1. dried non-crystalline SiO2 with strained, surface-exposed Si and free OH at an areal density of 1.4 nm⁻², Si atom (in C8H11O2Si; bonded to 2 O and C, and to O of the surface) of reacted SiPh(OMe)3 (split into C8H11O2Si (on O) and CH3O (on Si)), at a coverage of 0.69/nm²: r2SCAN+rVV10 (remark: one small patch, and a learned potential made the glass; the surface is metastable, as it has a lower form; other products may be lower) shortest Si–O bond length 1.62 Å, maximum Si–O bond length 1.63 Å, bonded Si–C distance 1.85 Å, adsorbate–surface Si–O bond length 1.63 Å, height above the topmost non-hydrogen atom of the adsorbate-free surface 1.6 Å